Computed values

thermal ALD Rh on Rh(111), pulse sequence [RhCl(PF₃)₂]2 → CH₃CH(CH₃)OH (doses: 10 Pa for 2 s then 100 Pa for 10 s, with 5 s purges) was studied in a mean-field microkinetic model on optB88-vdW//rev-vdW-DF2 (worse than guessing on published processes) (remark: this model missed its lab check; no growth of Rh; that may be false, as this functional puts deposition too far uphill), where its net number of Rh atoms deposited per unit area per cycle at 100 °C equals 0.00 atoms/nm², its net number of Rh atoms deposited per unit area per cycle at 200 °C equals 0.00 atoms/nm² and its net number of Rh atoms deposited per unit area per cycle at 300 °C equals 0.025 atoms/nm².